Calculated properties

- bond-breaking step NH3* → NH2* + H* on bromine-precovered molybdenum (110), 6.2 Br nm⁻², in-plane cell area 1.12 nm²: harmonic transition-state theory on r2SCAN+rVV10//rev-vdW-DF2 (remark: the same calculation in rev-vdW-DF2 missed its lab check on clean surfaces' barriers; any barrier to entering the layer is left out) log10 of the reaction probability per collision from the gas (300 °C, if the layer doesn't block it) -1.2